single W atom adsorbed on Cu(110) at a biaxial strain of −1.5%
functional: r2SCAN+rVV10
shortest interatomic distance to Cu at the top of the lowest hopping barrier: 2.43 Å
vertical distance above the clean surface's outermost atom at the saddle of the minimum-barrier hop: 1.07 Å
Bader charge at the saddle point for the most favorable hop: 0.31 e
absolute value of the Hirshfeld-projected spin moment on the adatom, easiest-hop TS: 2.40 μB